Calculated properties

According to r2SCAN on r2SCAN+rVV10 geometries, a freestanding anatase (I41/amd) TiO$_{2}$ (101) slab with 6 cation layers (2×1 cell, bare, doped with 2 N for O and 1 O vacancy per 39 Å² cell, dopants in the middle layers) (remark: not checked against measurements) has a nitrogen doping energy ΔE for film + NH$_{3}$ → doped film + H$_{2}$O of 2.634 eV per N and a magnitude of the doping-induced change in the vacuum-level step of 0.05 eV.
At the r2SCAN+rVV10 level, a free-standing (0001) film of 6 cation layers cut from hexagonal (P-3m1) La2O3 (indexed on a 3.9 × 3.9 × 6.1 Å cell, 2×2 cell, bare, doped with 2 N for O and 1 O vacancy per 53 Å² cell, dopants in the middle layers) (remark: not checked against measurements) shows a nitrogen doping energy ΔE for film + NH$_{3}$ → doped film + H$_{2}$O of 3.968 eV per N and a magnitude of the doping-induced change in the vacuum-level step of 0.45 eV.